{"compound": "gas-phase reaction EtCpH → cyclo[C(CHCH3)CHCHCHCH] + H2", "system": "EtCpH: 1-ethylcyclopentadiene", "method": "RPBE//PBE0-D3(BJ)", "remark": "the same calculation in ωB97M-V missed its lab check on main-group barriers", "activation enthalpy at 298 K (one step) [kJ/mol]": 350.4}